We ran PBEsol on AlMnOs (space group P4/nmm, #129) and found that its density of states N(E) averaged over approximately E_F ± 0.2 eV is 0.882 states/eV per atom.
When GaS₄Sb₃Te₂ (space group Cm, #8) is calculated with r2SCAN+D3(BJ), the volume is 26.5 Å3/atom.
We ran r2SCAN on GeSn2SiO8 (space group Cmm2) and found that its electron band mass is 0.26 m_0.
We ran PBEsol+D3(BJ) on Al₃AsGaSb₃ (space group Amm2, #38) and found that its volume is 26.7 Å3/atom.
When rock-salt SnSe (space group Fm-3m) (-4.5% uniaxial strain along [111], other dimensions held) is calculated with PBEsol (remark: without LO-TO splitting), the top zone-centre optical mode is 80 cm^-1.
When N₃Ru₂Zr (space group P4/mmm, #123) is calculated with r2SCAN, the magnetic moment per atom is 0.31 μB per atom.
We ran PET-OMAD-S (machine-learned potential) on Ga2SeS3 (space group P1) and found that its highest Γ-point phonon frequency of the simulation cell is 378.9 cm^-1 and its mixing energy relative to GaSe₂ and GaS₂ in the P1 structure is -18.72 meV per atom.
When Se₂Ta (space group R3̄m, #166) (+1.12% [11̄00]/[112̄0] shear strain) is calculated with r2SCAN+D3(BJ) (remark: without LO-TO splitting), the top zone-centre optical mode is 269 cm^-1.
When Cd₇HgSe₈ (space group P3m1, #156) is calculated with Stillinger-Weber (force field), the bulk modulus is 53 GPa.
We ran HSE12s on AsN₂NbTa₂ (space group Amm2, #38) and found that its density of states N(E) averaged over approximately E_F ± 0.2 eV is 0.042 states/eV per atom, its G_VRH is 190.0 GPa, its modulus of elasticity (Hill average) is 467.4 GPa, its ν_H is 0.230, its polycrystalline P-wave velocity is 6.667 km s⁻¹ and its aggregate shear-wave velocity V_S is 3.949 km s⁻¹.
We ran PET-OMat-S (machine-learned potential) on In₃Ir₂TiZr₂ (space group Amm2, #38) and found that its G_VRH is 56.84 GPa, its modulus of elasticity (Hill average) is 147.8 GPa, its ν_H is 0.300, its polycrystalline P-wave velocity is 4.420 km s⁻¹, its aggregate shear-wave velocity V_S is 2.363 km s⁻¹ and its θ_D from the mean sound velocity is 291.6 K.
When PdPtSi₄ (space group P4/mmm, #123) (at a pressure of 5 GPa) is calculated with PBEsol, the min. optical phonon freq. at Γ (imag. as negative) is 86.35 cm^-1.
We ran r2SCAN+rVV10 on ReS₂Se₂W (space group Cm, #8) and found that its density of states N(E) averaged over approximately E_F ± 0.2 eV is 0.407 states/eV per atom.
When In2Te (space group Cmcm) is calculated with PBEsol (remark: without LO-TO splitting), the top zone-centre optical mode is 111 cm^-1.
When At₃Ga₂ (space group I4₁/amd, #141) is calculated with SCAN+rVV10 (remark: doubtful), the density of states N(E) averaged over approximately E_F ± 0.2 eV is 0.123 states/eV per atom.
When Ca₂O₄Pd (space group Cmmm, #65) is calculated with LDA (remark: without LO-TO splitting), the top zone-centre optical mode is 550 cm^-1.